Simulation summary

- LiAg₃Ir₂O₆ (C2/m, No. 12), -1% uniaxial deformation along [010]: r2SCAN electronic density of states near the Fermi level (within about 0.4 eV) 0.387 states/eV per atom, DOS spin polarization near E_F -67.47 %, largest single-site spin moment (m_max) 0.618 μ_B
- karrooite (MgTi2O5) (Cmcm): LAK (remark: doubtful) electron band mass 2.01 m_0
- Rb₂CdHfSe₄ (P6̄m2, No. 187): PET-OMAD-S (machine-learned potential) (remark: without LO-TO splitting) highest optical phonon frequency at Γ 241 cm-1
- 2H-SiGe: PET-OMAD-S (machine-learned potential) relative energy vs. the Cm polymorph 0.35 meV/atom
- TiMo2TaSe8 (Pmm2): r2SCAN+rVV10 D_calc 6.810 g cm⁻³, average nearest-neighbor distance 2.542 Å, lattice parameter a 3.376 Å, unit cell dimension b 12.91 Å, c 5.890 Å, average distance from the Se site to its 3 nearest neighbors 2.554 Å
- Ca₃Zr₂O₇ (I4/mmm, No. 139): rigid-ion Morse (force field) wavenumber of the lowest-lying optical phonon at the Brillouin zone centre (negative if imaginary) -97.89 cm-1
- LuSc₃AlN₅ (R3m, No. 160): PBE (remark: doubtful) c 38.73 Å
- Te₃O₄ (Pmmm, No. 47): HSE03 (remark: doubtful: the step to a band edge, which was taken from another method's bands, may not hold here) calculated E_g 0.20 eV